| crystal | symmetry | system | functional | remark | near-Fermi-level density of states (DOS, window half-width ≈ 0.2 eV) [states/eV per atom] |
|---|---|---|---|---|---|
| WMo2Al8 | C2/m | (100) slab, 4.5 Å thick | DFT (r2SCAN) | - | 0.471 |
| Ta3W4Cr | P4/mmm | (110) slab, 11.1 Å thick | DFT-PBEsol | - | 0.706 |
| Nb5Bi | Cmmm | (100) surface, 4.6 Å film | DFT (r2SCAN) | doubtful | 0.811 |
| SrCu3 | R-3m | (11-20) surface, 6.2 Å film | vdW-DF-cx | - | 0.386 |